Computed values

the gas-phase dissociative electron attachment e⁻ + NbCl5(PH3) → NbCl5⁻ + PH3 was studied in CCSD(T)//ωB97X-D3(BJ) (remark: not checked against measurements), where its minimum energy thermochemically required for the reaction at 0 K equals -2.64 eV.
Within r2SCAN meta-GGA, an In atom (bonded to 6 O; to 5 O without the defect; 3.55 Å from the defect) at an O vacancy with one H 2.8 Å away (charge -1; as H on metal; the missing O was bonded to 3 In; the metals nearest to the vacant site are In at 1.4 Å, Zn at 2.0 Å, Zn at 2.4 Å, In at 2.5 Å and Zn at 3.2 Å) in a-InZnO (In:Zn = 2:1) (remark: such values missed their lab check, which had only other elements; a learned potential made the glass; the structure isn't a minimum in HSE06; it may ionize in a larger cell; metals trap two of the electrons, and in HSE06 such forms are almost never as stable as charge +1) is found to have a ¹¹⁵In quadrupolar coupling constant C_Q of -107 MHz and an EFG asymmetry parameter η of 0.68.
the reaction Mo((CH3)3CN)2(N(CH3)2)2* → Mo(CH3C(CH2)(CH3)N)((CH3)3CN)(N(CH3)2)2* + H* on Si-terminated Mo3Si(110) was studied in RPBE//rev-vdW-DF2 (remark: the reactant is unbound in this method, so this means little), where its activation energy (Ea) relative to the adsorbed reactant state equals 1.43 eV.
CH3CH(CH3)OH* → CH3C(CH3)OH* + H* on EtCp-precovered Rh(111) (1.9 EtCp/nm²) (surface cell area 1.57 nm²) was studied in optB88-vdW//rev-vdW-DF2 (remark: the same calculation in rev-vdW-DF2 missed its lab check on clean surfaces' barriers), where its activation energy (Ea) relative to the adsorbed reactant state equals 0.89 eV.